[rev-vdW-DF2] HfZr2PtSe8 (space group P2/m), Te_Se (next to 2 Pt and 1 Zr), 1 in every 16 substituted: substitution energy = 0.34 eV
[DFT-r2SCAN] RbKMg2H6 (space group P4/mmm), Ba_K, 1 in every 4 substituted: substitution energy = 0.05 eV
[DFT-HSE06] Sc2Pd2Sn (space group P4/mbm), Sb substituting for Sn, 1 in 6 (remark: doubtful): substitution energy = -0.22 eV
[DFT-PBEsol] CuAl2-type Fe2B, Cd_Fe, 1 in every 16 substituted: substitution energy = 3.07 eV
[BEEF-vdW] ZnSn2 (space group Fm-3m), Li_Zn, 1 in every 8 substituted (remark: doubtful): substitution energy = -0.68 eV
[DFT-HSE06] Ag2CuTaTe4 (space group P-42m), Cd_Cu, 1 in every 4 substituted (remark: doubtful: it includes the strain energy of another functional's geometry): substitution energy = 1.39 eV
[PET-OMAD-S (machine-learned potential)] Ga3Al3N2P4 (space group Pm), Pb substituting for Ga (next to 3 N), 1 in 6: substitution energy = 2.01 eV
[MACE-MPA-0+D3(BJ) (machine-learned potential)] ilmenite-type ZnGeO3 (space group R-3), Au substituting for Zn, 1 in 8: substitution energy = 4.84 eV
[DFT-PBEsol] Ga4Al2PAs5 (space group R3), Sb_P, 1 in every 4 substituted: substitution energy = 0.73 eV
[DFT-r2SCAN] Hf2GaC (space group P6_3/mmc), In_Ga, 1 in every 8 substituted: substitution energy = 0.28 eV
[SevenNet-0+D3(BJ) (machine-learned potential)] thiogallate-type CdAl2S4, Si_Al (site 2 of 2), 1 in every 10 substituted: substitution energy = 1.23 eV
[DFT-PBEsol] monoclinic ZnWO4, Si_Zn, 1 in every 4 substituted: substitution energy = 0.08 eV
[DFT-r2SCAN] monoclinic InVO4 (space group C2/m), Hg_In (site 1 of 2), 1 in every 4 substituted: substitution energy = 5.34 eV
[TM] Al2Ti2GeO9 (space group C2/m), F_O (site 1 of 7), 1 in every 18 substituted (remark: doubtful: it includes the strain energy of another functional's geometry): substitution energy = 0.56 eV
[SCAN+rVV10] La3Al2 (space group P4/mbm), Ca substituting for La (6-fold site), 1 in 18 (remark: doubtful: it includes the strain energy of another functional's geometry): substitution energy = 0.38 eV
[r²SCAN+SOC] TaSn2 (space group P3_212), Pb_Sn, 1 in every 18 substituted (remark: doubtful: it includes the strain energy of another functional's geometry): substitution energy = 0.76 eV
[r²SCAN+D3(BJ)-ATM+SOC] HgZn3S4 (space group P-43m), Ag_Hg, 1 in every 4 substituted: substitution energy = 1.06 eV
[MACE-MPA-0 (machine-learned potential)] Cr3Si (space group Pm-3n), Ta substituting for Cr, 1 in 24: substitution energy = 0.53 eV
[DFT-PBEsol] Cs4HClBr2 (space group P2/m), I substituting for Br (site 2 of 2), 1 in 8: substitution energy = 0.43 eV
[DFT-HSE06] NaF3 (space group R-3m), Cl_F (4-fold site), 1 in every 24 substituted (remark: doubtful: it includes the strain energy of another functional's geometry): substitution energy = 0.22 eV
[DFT-r2SCAN] NbRu3 (space group I4/mmm), Ir substituting for Ru (site 2 of 2), 1 in 24: substitution energy = -0.83 eV
[DFT (LDA)] Y2IrRh (space group P4/mmm), Au_Rh, 1 in every 8 substituted (remark: doubtful: it includes the strain energy of another functional's geometry): substitution energy = -0.09 eV
[DFT-HSE06] MgSe (space group P4_2/mnm), Bi_Se, 1 in every 16 substituted: substitution energy = 3.74 eV
[DFT-PBEsol] ZrTaC2 (space group R-3m), Hf_Zr, 1 in every 8 substituted: substitution energy = -0.14 eV